We ran LAK + Boltzmann transport with a constant mean free path on tetragonal Bi2Pd (r2SCAN-relaxed structure) (remark: the same calculation in r2SCAN missed its lab check; without dispersion, so weakly bound layers or chains may lie too far apart; the lattice has imaginary phonons at 295 K in one or more functionals) and found that its single-band carrier concentration at 295 K from the absolute value of the mean RH is 2.48 ×10²² cm⁻³ and its Hall mobility at 295 K divided by the mean free path in nm is 2.01 cm²/(V s). We ran optB88-vdW//rev-vdW-DF2 on Si2H6 adsorbed on a silicon-terminated NbSi2(10-12) slab precovered with 5.2 iodine atoms per nm² (lateral cell area: 1.53 nm²) (remark: the same calculation in rev-vdW-DF2 missed its lab check on clean surfaces; the surface itself rearranges; an adsorbed state may be short-lived) and found that its adsorption energy (negative values indicate binding) is -0.55 eV.